According to r2SCAN, interstitial Be diffusion in C-type O3Y2 (path: the lowest for long-range travel, charge +2) (remark: a rival form or path lies close; not checked against measurements) has a lowest principal value of the saddle's elastic dipole less the ground state's orientation average (positive if it expands the crystal) of -12.2 eV, a middle principal value of the saddle's elastic dipole less the ground state's orientation average (positive if it expands the crystal) of -3.1 eV and a highest principal value of the saddle's elastic dipole less the ground state's orientation average (positive if it expands the crystal) of -1.3 eV.